{"compound": "MgAlNpO6", "space_group": "P-31c", "method": "DFT-r2SCAN", "first-neighbor distance r(Al–O) [Å]": 1.91, "first-neighbor distance r(Np–O) [Å]": 2.01, "first-neighbor distance r(Mg–O) [Å]": 2.15}
{"compound": "Fr2NiF4 (francium nickel fluoride)", "space_group": "I4/mmm", "method": "r2SCAN+U", "computed band gap [eV]": 4.81}
{"compound": "Ni2V2O7 (nickel vanadium oxide)", "space_group": "C2/m", "method": "r2SCAN+U", "elastic shear modulus [GPa]": 49.2, "Young's modulus [GPa]": 132, "Poisson's ratio": 0.34, "mass density [g/cc]": 4.24, "bulk modulus B [GPa]": 133, "elastic anisotropy (universal index)": 0.27}
{"compound": "Y-Ir-Ag compound Y8IrAg2", "space_group": "C2/m", "method": "DFT-r2SCAN", "heat of formation [eV per atom]": -0.30}
{"compound": "SnCs2Br2F4", "space_group": "I4/mmm", "method": "r2SCAN+rVV10", "first-neighbor distance r(Sn–F) [Å]": 1.99, "first-neighbor distance r(Sn–Br) [Å]": 2.56, "first-neighbor distance r(Cs–F) [Å]": 3.37}
{"compound": "VIr3", "space_group": "Pmmn", "method": "DFT-r2SCAN", "ρ × λ (worst axis) [×10⁻¹⁶ Ω m²]": 15.1}
{"compound": "Sc-Ir-Cu-In compound Sc2IrCuIn4", "space_group": "Amm2", "method": "DFT-r2SCAN", "intraband plasma frequency [eV]": 3.48, "r.m.s. Fermi speed [×10⁵ m/s]": 4.86, "electrical resistivity times electron MFP [×10⁻¹⁶ Ω m²]": 21.2, "lowest Drude plasma frequency [eV]": 2.70, "ħω_p (max) [eV]": 4.32, "resistivity × MFP along the best axis [×10⁻¹⁶ Ω m²]": 14.1}
{"compound": "La-Mg-In compound LaMg11In", "space_group": "C2/m", "method": "DFT-r2SCAN", "spectral extent of optical hyperbolicity [eV]": 0.00, "mean interband ε″ (800–2500 nm)": 61}
{"compound": "Mg-Pd-Au compound Mg2Pd3Au4", "space_group": "C2/m", "method": "DFT-r2SCAN", "elastic shear modulus [GPa]": 40.3, "Young's modulus [GPa]": 110, "Poisson's ratio": 0.37, "mass density [g/cc]": 13, "bulk modulus B [GPa]": 138, "elastic anisotropy (universal index)": 0.84}
{"compound": "Co-Pt compound CoPt2", "space_group": "I4/mmm", "method": "DFT-r2SCAN", "avg. Bader vol. (Co) [Å3]": 9.7, "avg. Bader vol. (Pt) [Å3]": 16.2}
{"compound": "Sr5Rh2Bi", "space_group": "I4/mcm", "method": "DFT-r2SCAN", "distance between nearest rhodium atoms [Å]": 2.67, "first-neighbor distance r(Sr–Rh) [Å]": 3.13, "first-neighbor distance r(Sr–Bi) [Å]": 3.56}
{"compound": "Ba-Sr-In-Sn compound BaSrIn2Sn2", "space_group": "P63/mmc", "method": "DFT-r2SCAN", "remark": "metallic, and in good metals electrons carry most of the heat", "bulk modulus divided by modulus of rigidity": 1.50, "longitudinal wave speed c_L [km/s]": 3.48, "sound velocity v_T (shear mode) [km/s]": 2.07, "average acoustic velocity [km/s]": 2.29, "Debye temperature [K]": 212, "theoretical minimum κ_L [W/m·K]": 0.41}